formula & space group & system & theory & result \\
\hline
Fe6Co2NiPd3 & #12 & - & GGA-PBEsol & net moment 1.74 μB per atom \\
InAl5 & #47 & constrained to the AgAl5 lattice & r²SCAN & mean distance to the nearest neighbour 2.695 Å; mean distance from the In site to its 12 nearest neighbours 2.916 Å \\
LaPtGeN & #129 & - & r²SCAN & resistivity at 300 K 56.5 μΩ cm \\
LiSnBr3 & #11 & applied [100]–[010] shear of +3.38% & r²SCAN & energy relative to the unstrained cell 0.095 meV/atom; shear stress 0.035 GPa \\
IBr (iodine(I) bromide) & #14 & at p = 4 GPa & HSE06+D3(BJ) & volume 29.6 Å³ per atom \\
SrZrP2O8 & #12 & constrained to the BaZrP2O8 lattice & HSE & computed band gap 5.83 eV \\
MgHg2STe2 & #156 & - & r²SCAN & volume 31.2 Å³ per atom \\
KHI2 & I4/mcm & - & DFT-LDA & volume 30.6 Å³ per atom \\
MoRu3 & Pmmn & - & r²SCAN & resistivity at 300 K 22.4 μΩ cm \\
RbMg4P2As & #123 & ε = +3.6% along [100], all other strain components zero & DFT-LDA & energy relative to the unstrained cell 8.384 meV/atom; uniaxial stress, positive in tension 3.112 GPa \\
GaAlAs2 & Pmm2 & - & GFN1-xTB (tight binding) & volume 22.8 Å³ per atom \\
Ta3MoN2 & #156 & - & GGA-PBEsol & energy of formation -0.75 eV per atom \\